crystal; symmetry; case; theory; result
Nb12IrAu3; Pmmm; -; DFT (r2SCAN); volume 17.6 Å³/atom
nickel nitrate; No. 205; -; r2SCAN+U; "shear modulus 18.6 GPa; Young's modulus 50.2 GPa; Poisson ratio 0.35; density 2.98 g/cm³; hydrostatic bulk modulus 54.9 GPa; universal anisotropy index 1.4"
C17H18O3; No. 2; -; r2SCAN+rVV10; calculated least direct gap 2.67 eV
C10H16Cl4CoN6O2; No. 15; -; r2SCAN+rVV10; magnetisation 0.086 T
BaCm(CO3)2F; No. 166; -; DFT (r2SCAN); "energy above hull 0.0 meV/atom; cohesive energy 6.19 eV/atom; density 6.26 g/cm³; net moment 0.00 μB per formula unit; formation energy with spin-orbit coupling -2.637 eV/atom"
MgPt6Zn5; No. 71; -; DFT (r2SCAN); "elastic constant (C11) 266 GPa; elastic constant (C12) 158 GPa; elastic constant (C13) 145 GPa; elastic constant (C22) 223 GPa; elastic constant (C23) 158 GPa; elastic constant (C33) 267 GPa"
TaNi4Zn3; No. 123; -; DFT (r2SCAN); states at the Fermi level 0.50 per eV per atom
Nd2MoC2; No. 136; -; DFT (r2SCAN); resistivity times mean free path along worst axis 69.5 ×10⁻¹⁶ Ω m²
Rb3TlU2Te6; No. 12; -; r2SCAN+rVV10 shifted to the HSE06 gap; "refractive index at 589 nm (at 30° from c) 2.60; refractive index at 589 nm (at 13° from b) 3.03; refractive index at 589 nm (at 46° from a) 3.12"
La8Au2C; No. 12; -; DFT (r2SCAN); "log moment slope with log volume 1.52; hydrostatic bulk modulus 25.6 GPa"
Sc3Ir2PdAl3; P-62m; 193Ir Mössbauer spectrum; DFT (r2SCAN); isomer shift against Ir metal (Ir) 1.98 mm/s
InHfTe2; No. 164; -; r2SCAN+rVV10; "interband ε2 (0.5 eV) 7.2; interband ε2 (0.75 eV) 6.6; interband ε2 (1 eV) 10; interband ε2 (1.25 eV) 17; interband ε2 (1.5 eV) 20; interband ε2 (2 eV) 7.5"